Calculations on TiPd2Sn (I4/mmm) with WC yield a density of states within about 0.2 eV of the Fermi energy of 0.523 states/eV per atom and a mean Fermi speed of 2.858 10⁵ m/s.
Calculations on orthorhombic Sn3Si6C (Imm2) ((001)-plane biaxial strain: +1%) with PBEsol yield a density of states within about 0.2 eV of the Fermi energy of 0.135 states/eV per atom, an energy relative to the unstrained structure of 1.800 meV per atom and a ⟨σ∥⟩ (tension positive) of 1.298 GPa.
With optB88-vdW, we obtain for hexagonal MoRu (P-6m2) a density of states within about 0.2 eV of the Fermi energy of 0.918 states/eV per atom, a mean Fermi speed of 5.103 10⁵ m/s, a direction-averaged Drude plasma frequency of 7.325 eV, a basal-plane Drude plasma energy ħω_p of 7.643 eV, an unscreened plasma frequency along c of 6.642 eV and a direction-averaged ρλ of 5.851 10⁻¹⁶ Ω m².
Calculations on tetragonal In2BPSb2 (I-4m2) with LDA yield a density of states within about 0.2 eV of the Fermi energy of 0.092 states/eV per atom.
Calculations on orthorhombic ScZr2N (Cmmm) with LDA yield a density of states within about 0.2 eV of the Fermi energy of 0.688 states/eV per atom and a mean Fermi speed of 3.908 10⁵ m/s.
With OFR2, we obtain for cubic Au7Rh (Fm-3m) a density of states within about 0.2 eV of the Fermi energy of 0.546 states/eV per atom.
With r²SCAN+SOC, we obtain for Sr2MgLi (P4mm) a density of states within about 0.2 eV of the Fermi energy of 0.646 states/eV per atom and a mean Fermi speed of 3.963 10⁵ m/s.
With HLE17, we obtain for Pt3SiGe4 (R3m) a density of states within about 0.2 eV of the Fermi energy of 0.395 states/eV per atom.
Calculations on monoclinic TaW2S4 (C2/m) with HSE06 yield a density of states within about 0.2 eV of the Fermi energy of 0.194 states/eV per atom, a Hill shear modulus of 94.49 GPa, a VRH Young's modulus of 235.0 GPa, a polycrystalline Poisson's ratio ν (Hill average) of 0.244, a polycrystalline longitudinal sound velocity of 5.318 km s⁻¹ and an aggregate shear-wave velocity VS of 3.096 km s⁻¹.
With LDA, we obtain for monoclinic NbWSe4 (Cm) (in the NbWTe4 lattice) a density of states within about 0.2 eV of the Fermi energy of 0.580 states/eV per atom.
Calculations on CuAl2 (P2/m) with PBEsol yield a density of states within about 0.2 eV of the Fermi energy of 0.289 states/eV per atom, a direction-averaged Drude plasma frequency of 8.290 eV and a direction-averaged ρλ of 8.328 10⁻¹⁶ Ω m².
Calculations on trigonal Rh2In2Sn (P-3m1) with r2SCAN yield a density of states within about 0.2 eV of the Fermi energy of 0.411 states/eV per atom.
Calculations on orthorhombic YPb2 (Cmcm) ((100)-plane biaxial strain: +1.5%) with HSE06 (remark: doubtful) yield a density of states within about 0.2 eV of the Fermi energy of 0.447 states/eV per atom.
Calculations on hexagonal Sc3Pd2Zn3Si (P-62m) with TM (remark: doubtful) yield a density of states within about 0.2 eV of the Fermi energy of 0.475 states/eV per atom.
With MS1, we obtain for monoclinic Ba2SrSb2AsP3 (Cm) a density of states within about 0.2 eV of the Fermi energy of 0.134 states/eV per atom.
Calculations on tetragonal ZnZr3Ti2 (P4/mmm) (in the MgZr3Ti2 lattice) with r²SCAN+SOC yield a density of states within about 0.2 eV of the Fermi energy of 1.284 states/eV per atom.
With PBEsol+SOC, we obtain for rhombohedral Ca2Pt3Sb (R-3m) a density of states within about 0.2 eV of the Fermi energy of 0.441 states/eV per atom.
Calculations on rhombohedral Cu3S2Se (R3m) with PBEsol yield a density of states within about 0.2 eV of the Fermi energy of 0.754 states/eV per atom, a Hill shear modulus of 16.09 GPa, a VRH Young's modulus of 45.56 GPa, a second-order elastic constant C11 of 102.2 GPa, a second-order elastic constant C12 of 78.29 GPa and a second-order elastic constant C13 of 78.30 GPa.
With vdW-DF3-opt2, we obtain for YZn2Ga2 (I4/mmm) (at 1.5 GPa) a density of states within about 0.2 eV of the Fermi energy of 0.256 states/eV per atom.
With HSE06, we obtain for trigonal MgLaNi2P2 (P-3m1) ((11-20)-plane biaxial strain: -1.5%) a density of states within about 0.2 eV of the Fermi energy of 0.315 states/eV per atom, an energy relative to the unstrained structure of 5.567 meV per atom and a ⟨σ∥⟩ (tension positive) of -3.870 GPa.
With r2SCAN, we obtain for AlB2-type MgB2 (P6/mmm) a density of states within about 0.2 eV of the Fermi energy of 0.218 states/eV per atom and a mean Fermi speed of 8.712 10⁵ m/s.
With r2SCAN, we obtain for TiSi (P63/mmc) a density of states within about 0.2 eV of the Fermi energy of 0.542 states/eV per atom and a mean Fermi speed of 5.303 10⁵ m/s.
Calculations on cubic NbFeCoSi (F-43m) with PBEsol yield a density of states within about 0.2 eV of the Fermi energy of 0.325 states/eV per atom, a mean Fermi speed of 2.574 10⁵ m/s, a spin polarisation of the electronic states near the Fermi level of 86.04 %, a Hill shear modulus of 78.77 GPa, a VRH Young's modulus of 213.2 GPa and a second-order elastic constant C11 of 317.4 GPa.
Calculations on hexagonal Li3Zn (P6_3/mmc) with LDA yield a density of states within about 0.2 eV of the Fermi energy of 0.386 states/eV per atom.
With PBEsol, we obtain for cubic CrMn2Ni (Fm-3m) ((001)-plane biaxial strain: +2.4%) (remark: doubtful) a density of states within about 0.2 eV of the Fermi energy of 1.090 states/eV per atom, a mean Fermi speed of 2.089 10⁵ m/s, a spin polarisation of the electronic states near the Fermi level of -54.25 %, a maximum atom-resolved spin moment of 2.489 μ_B, an energy relative to the unstrained structure of 5.779 meV per atom and a ⟨σ∥⟩ (tension positive) of 3.968 GPa.
Calculations on tetragonal Pt2NiGa (P4/mmm) ([001], [100] shear strain component = +4.5%) with HSE06 (remark: doubtful: the cells may be in different spin or electronic states, so their differences needn't come from the stated change) yield a density of states within about 0.2 eV of the Fermi energy of 0.248 states/eV per atom, a spin polarisation of the electronic states near the Fermi level of -30.28 %, a maximum atom-resolved spin moment of 0.970 μ_B and an energy relative to the unstrained structure of -17.27 meV per atom.
Calculations on monoclinic NbW2 (C2/m) with AM05 yield a density of states within about 0.2 eV of the Fermi energy of 0.459 states/eV per atom.
Calculations on hexagonal LuIr (P6_3/mmc) (under uniaxial strain of -1.2% in the [0001] direction) with r2SCAN yield a density of states within about 0.2 eV of the Fermi energy of 0.942 states/eV per atom, a mean Fermi speed of 3.702 10⁵ m/s, an energy relative to the unstrained structure of 0.699 meV per atom and a uniaxial stress σ (positive in tension) of -1.001 GPa.
With MS1, we obtain for cubic VCu (Pm-3m) a density of states within about 0.2 eV of the Fermi energy of 0.686 states/eV per atom and a mean Fermi speed of 2.258 10⁵ m/s.
Calculations on trigonal Ti2ZrS4Se2 (P3m1) ((0001)-plane biaxial strain: -1%) with LDA yield a density of states within about 0.2 eV of the Fermi energy of 0.259 states/eV per atom, an energy relative to the unstrained structure of 2.053 meV per atom and a ⟨σ∥⟩ (tension positive) of -1.524 GPa.
Calculations on C15 ZrCr2 (Fd-3m) with LDA yield a density of states within about 0.2 eV of the Fermi energy of 0.673 states/eV per atom.
Calculations on tetragonal ZnRh2NiC (P4/mmm) with LDA (VWN) yield a density of states within about 0.2 eV of the Fermi energy of 0.246 states/eV per atom.